Calculated properties

compound & system & functional & remark & result \\
\hline
polar orthorhombic (Pca21) Hf0.5Zr0.5O2 with Sc on 6.25% of the cation sites and compensating vacancies on 1.56% of the O sites & (001) film at -1% biaxial strain, one quasi-random Hf15Zr15Sc2O63 cell, single domain, axis 1 the long one and 3 along the polarization as counted from fluorite & r²SCAN & not checked against measurements & stiffness coefficient C44 86 GPa; stiffness coefficient C55 88 GPa; stiffness coefficient C66 127 GPa \\
gas-phase dissociative ionization e⁻ + EtPO3H2 → CH2P(O)(OH)2 + CH3⁺ + 2 e⁻ & parent molecule: ethylphosphonic acid & CCSD(T)//ωB97X-D3(BJ) & not checked against measurements & thermochemical threshold E$_{th}$(0 K) 13.64 eV \\
aqueous [MoO2(C6H5O)(OH)(H2O)2] & distorted octahedral, singlet, ligand bound by 1 phenolic O; ligand, in any protonation state: phenolate & B3LYP-D4/C-PCM with no outer waters & - & O–H bond length for the most positively charged H 0.971 Å; ZPE 428.2 kJ/mol; molybdenum coordination number (CN) 6 \\
SiMe3(NHSiMe3) adsorbed on amorphous SiO2 with 4.1 OH per nm² & coverage 0.69 × 10¹⁴ cm⁻², molecular state & ωB97M-V//r²SCAN+rVV10 & the same calculation in r2SCAN+rVV10 missed its lab check; one small patch, and a learned potential made the glass; the surface is metastable, as it has a lower form & adsorption energy (negative if bound) -0.99 eV \\
Ta(HN(CH3)2)(N(CH3)2)(NH2) adsorbed on N-terminated ε-TaN(10-11) & - & rev-vdW-DF2 & - & Bader net charge Q$_{ads}$ 0.09 e; work function shift on adsorption at 1 adsorbate per 1.12 nm² -1.44 eV; highest harmonic wavenumber of the adsorbate 3386 cm⁻¹ \\
gaseous hexafluorobutadiene (C4F6) & F atom (bonded to C; F-C 1.31 Å; one of 4 alike), isolated molecule & r²SCAN ΔSCF on r²SCAN+rVV10 geometries & - & vacuum-referenced F 1s core-level binding energy calibrated against one experimental peak 694.76 eV; F 1s core-electron binding energy shift (ΔCEBE) relative to F bound to H in an isolated HF molecule 0.45 eV; initial-state term of ΔE$_{B}$(F 1s) relative to F attached to H in HF gas 2.20 eV; F 1s core-level shift minus its initial-state part, relative to F bonded to H in gas-phase HF -1.75 eV \\
amorphous In-Ga oxide (In:Ga = 1:1) & O atom (of a hydroxyl; neighbours Ga at 1.94 Å (which has 5 O), In at 2.18 Å (6 O), In at 2.54 Å (6 O); H at 1.022 Å; 1.02 Å from the defect) at interstitial H (charge +1; as a hydroxyl; nearest metals Ga at 2.4 Å, Ga at 2.5 Å, In at 2.5 Å, In at 2.6 Å and Ga at 3.1 Å) & r²SCAN & such values missed their lab check; a learned potential made the glass & nuclear quadrupole coupling constant C_Q of ¹⁷O -3.45 MHz; quadrupole asymmetry parameter η 0.33 \\
t-phase (P42/nmc) Hf$_{0.5}$Zr$_{0.5}$O$_{2}$ with Nb dopants on 12.5% and compensating vacancies on 3.12% of the cation sublattice & zero external stress, random alloy modelled by one Zr$_{14}$Hf$_{13}$Nb$_{4}$O$_{64}$ SQS & LDA & the same calculation in r2SCAN+rVV10 missed its lab check; the tetragonal cell is distorted, and is tetragonal only on average; linear only in small fields & one third of the trace of the static dielectric tensor at fixed strain 45.7; lowest principal static dielectric constant at constant strain 22.6; median principal value of the static relative permittivity tensor, constant strain 49.8; largest principal static dielectric constant at fixed strain 64.7 \\